formula	space group	case	functional	remark	result
orthorhombic CuAsN2	Fdd2	I-4 ordering	AK13	-	reflectance at 589 nm 31.73 %; refractive index n (λ = 589 nm) 3.235; k at 589 nm 1.009; refractive index n (λ = 193 nm) 2.139; k at 193 nm 1.124
orthorhombic Hf2C3	Cmcm	lattice parameters set to Hf2B3 values	PBEsol	-	reflectance at 589 nm 54.12 %; refractive index n (λ = 589 nm) 3.548; k at 589 nm 3.201; refractive index n (λ = 193 nm) 1.872; k at 193 nm 2.232
tetragonal Ni5AlSe2	I4/mmm	-	LDA	-	reflectance at 589 nm 61.70 %; refractive index n (λ = 589 nm) 2.615; k at 589 nm 3.774; refractive index n (λ = 193 nm) 1.707; k at 193 nm 1.628
tetragonal Cs3WO8	I-42m	-	PBEsol	-	reflectance at 589 nm 8.930 %; refractive index n (λ = 589 nm) 1.852; k at 589 nm 0.003; refractive index n (λ = 193 nm) 2.068; k at 193 nm 0.771
tetragonal Mg2Y3	P4/mmm	under an applied pressure of 4.5 GPa	PBEsol	-	reflectance at 589 nm 56.47 %; refractive index n (λ = 589 nm) 2.927; k at 589 nm 3.387; k at 193 nm 1.717
orthorhombic MgAg3	Pmmn	-	TM	-	reflectance at 589 nm 89.76 %; k at 589 nm 4.192; refractive index n (λ = 193 nm) 0.824; k at 193 nm 1.312
orthorhombic SrCu2SiTe4	I222	-	PBEsol	-	reflectance at 589 nm 39.65 %; refractive index n (λ = 589 nm) 3.984; k at 589 nm 1.251; refractive index n (λ = 193 nm) 1.271; k at 193 nm 2.150
tetragonal W3ReO12	I4mm	-	r2SCAN	doubtful: two programs disagree under PBEsol	reflectance at 589 nm 15.69 %; refractive index n (λ = 589 nm) 2.304; k at 589 nm 0.117; refractive index n (λ = 193 nm) 1.216; k at 193 nm 0.977
orthorhombic Y3GaO6	Cmc2_1	under an applied pressure of 5 GPa	HSE06+BSE	-	reflectance at 589 nm 11.91 %; refractive index n (λ = 589 nm) 2.054
Ti2Ni2In	P4/mbm	-	OFR2	-	reflectance at 589 nm 56.96 %; refractive index n (λ = 589 nm) 3.424; k at 589 nm 3.500; refractive index n (λ = 193 nm) 1.351; k at 193 nm 2.232
ScNiAl2	Cmcm	+1.2% uniaxial strain along [100]	N12	-	reflectance at 589 nm 55.43 %; refractive index n (λ = 589 nm) 2.828; k at 589 nm 3.275; refractive index n (λ = 193 nm) 1.088; k at 193 nm 2.415
CaFePtSi2	I-4m2	-	r2SCAN	-	reflectance at 589 nm 48.38 %; refractive index n (λ = 589 nm) 2.709; k at 589 nm 2.690; refractive index n (λ = 193 nm) 1.966; k at 193 nm 1.872